DFT results

At the PBE0-D3(BJ)//ωB97X-D3(BJ) level, the gas-phase dissociative electron attachment e⁻ + CHCl=CHCl → CHClCCl⁻ (as loosely held pieces) + H (parent molecule: (Z)-1,2-dichloroethylene) (remark: not checked against measurements) shows a thermochemical threshold energy at 0 K of 1.84 eV.

According to r2SCAN+rVV10//rev-vdW-DF2, SiCl3I adsorbed on Si-terminated tetragonal WSi2(112) (remark: the same calculation in rev-vdW-DF2 missed its lab check on binding energies) has a harmonic free energy of adsorption at 10 Pa (200 °C) of 0.74 eV, a harmonic free energy of adsorption at 10 Pa (300 °C) of 0.99 eV and a harmonic free energy of adsorption at 10 Pa (400 °C) of 1.24 eV.

According to LAK on r2SCAN geometries, an In atom (with a share of the trapped electrons; neighbours O at 2.09, 2.19, 2.21 and 2.57 Å; nearest metal In at 2.74 Å; 1.56 Å from the defect) at an O vacancy holding one H (charge -1; as H on metal; the missing O was bonded to 2 In and 1 Ga; nearest metals In at 1.6 Å, In at 2.0 Å, In at 2.9 Å, In at 3.5 Å and Ga at 3.5 Å) in reduced-density amorphous InGaZnO₄ (ρ = 5.24 g cm⁻³) (remark: such values missed their lab check, which had only other elements; a learned potential made the glass; metals trap two of the electrons, and in HSE06 such forms are almost never as stable as charge +1) has a quadrupole coupling C_Q of ¹¹⁵In of -357 MHz and a field-gradient asymmetry η of 0.09.

According to r2SCAN on PBEsol geometries, randomly distributed O_N substitutional defects in TiN [Fm3̄m, no. 225] (concentration 12% on the nitrogen sublattice, 5.8 per 100 sites overall) has a rough share of the projected density of states at the Fermi level (on Ti) of 90 %, a rough share of the projected density of states at the Fermi level (on N) of 9 % and a rough share of the projected density of states at the Fermi level (on O) of 2 %.

At the optB88-vdW//r2SCAN+rVV10 level, the reaction O-H* + SnCl4 → O-SnCl3* + HCl on amorphous Al₂O₃ surface bearing 7.2 OH groups per nm² (1.11 nm² periodic slab model) (remark: not checked against measurements; one patch of a glass that a learned potential made; other bonds change too; the slab has a lower form) shows a reaction energy (from the separated reactants to the separated products) of -0.26 eV.

According to scalar-relativistic Hartree-Fock, a neutral Mg atom interacting with a neutral Co atom in vacuum (lowest state identified, atoms colliding head-on, vs. initial relative kinetic energy) (remark: not checked against measurements) has a distance of closest approach (at 3 eV) of 2.042 Å, a distance of closest approach (at 10 eV) of 1.486 Å, a distance of closest approach (at 30 eV) of 1.156 Å, a distance of closest approach (at 100 eV) of 0.881 Å, a distance of closest approach (at 300 eV) of 0.646 Å and a distance of closest approach (at 1000 eV) of 0.4304 Å.

According to DD-r2SCAN, a substitutional Si impurity at the Ge site in alpha-quartz GeO₂ [P3₁21, no. 152] (minimum-energy configuration at every charge state) (remark: not checked against measurements) has a lowest principal value of the elastic dipole (positive if it expands the crystal) (charge 0) of -1.8 eV, a middle principal value of the elastic dipole (positive if it expands the crystal) (charge 0) of -0.9 eV and a highest principal value of the elastic dipole (positive if it expands the crystal) (charge 0) of -0.3 eV.

According to optB88-vdW//rev-vdW-DF2, an adsorbed SiH₃ layer on the Si-terminated (021) surface of C49-phase TiSi₂ (lattice constants a < c < b) (periodic surface cell of 1.36 square nanometres) (remark: not checked against measurements) has a mean formation energy per adsorbate (0.7 per nm², against SiH4(g) and H2(g)) of -0.90 eV, a mean formation energy per adsorbate (3.7 per nm², against SiH4(g) and H2(g)) of -0.68 eV, a mean formation energy per adsorbate (5.2 per nm², against SiH4(g) and H2(g)) of -0.62 eV, a mean formation energy per adsorbate (8.8 per nm², against SiH4(g) and H2(g)) of -0.16 eV and a mean formation energy per adsorbate (9.6 per nm², against SiH4(g) and H2(g)) of -0.02 eV.